Computed values

Task: estimate the LAK on r²SCAN geometries result for an O atom (bonded to 1 In, 1 Ga and 2 Zn; 3.52 Å from the defect) at an O vacancy (charge 0; the missing O was bonded to 2 In and 1 Zn; nearest metals Zn at 1.7 Å, In at 1.8 Å, In at 2.2 Å, Zn at 2.7 Å and Zn at 3.1 Å) in amorphous InGaZnO4 (remark: such values missed their lab check; a learned potential made the glass).
Answer: ¹⁷O quadrupolar coupling constant C_Q -2.63 MHz